DFT results

When an As atom occupying a Ga lattice site in hexagonal Mo₂Ga₂C (space group P6₃/mmc) (1/16 substitution) is calculated with r²SCAN (remark: doubtful), the substitution energy is -0.12 eV.

We ran PBEsol on a Sc atom occupying a Lu lattice site (site 2 of 3) in rhombohedral lutetium sesquitelluride (space group R3̄) (1/12 substitution) and found that its substitution energy is 0.18 eV.

We ran r2SCAN+rVV10 on a Ni atom occupying a Ta lattice site (site 2 of 2) in 4H(b)-tantalum(IV) selenide (1/12 substitution) (remark: doubtful: the cells may be in different spin or electronic states, so their differences needn't come from the stated change) and found that its substitution energy is 2.73 eV.

When a S atom occupying an O lattice site (4-fold site) in rhombohedral Y₆UO₁₂ (space group R3̄) (1/24 substitution) is calculated with HSE06 (remark: doubtful: it includes the strain energy of another functional's geometry), the substitution energy is 4.15 eV.

When Sb substituting for Nb in Li2NbO3 (space group C2/m) (1 in 6) is calculated with r²SCAN, the substitution energy is 5.00 eV.

We ran r²SCAN on Ba substituting for Sr in SrLaCu2As2 (space group P-3m1) (1 in 4) and found that its substitution energy is 0.25 eV.

When a Cd atom occupying an In lattice site in orthorhombic Bi₃InSe₆ (space group Cmc2₁) (1/4 substitution) is calculated with LDA (remark: doubtful: it includes the strain energy of another functional's geometry), the substitution energy is 1.15 eV.

We ran SevenNet-0+D3(BJ) (machine-learned potential) on an Y atom occupying a Ti lattice site in rutile titanium(IV) oxide (space group P4₂/mnm) (1/8 substitution) (remark: doubtful) and found that its substitution energy is 0.90 eV.

We ran r2SCAN+SOC on Sn substituting for Ge (8-fold site) in Pd25Ge9 (space group P-3) (1 in 9) and found that its substitution energy is 0.19 eV.

We ran SevenNet-0 (machine-learned potential) on a S atom occupying an O lattice site (site 2 of 6) in monoclinic Ca₄LaB₃O₁₀ (space group Cm) (1/20 substitution) and found that its substitution energy is 3.74 eV.

We ran r2SCAN+SOC on a Pt atom occupying an Au lattice site (5-fold site) in tetragonal La₂PdAu₃Ge₄ (space group P4mm) (1/12 substitution) (remark: doubtful: it includes the strain energy of another functional's geometry) and found that its substitution energy is -1.12 eV.

When Bi substituting for As (next to 6 Nb) in TaNbCAs (space group P-6m2) (1 in 8) is calculated with OFR2 (remark: doubtful: it includes the strain energy of another functional's geometry), the substitution energy is 2.38 eV.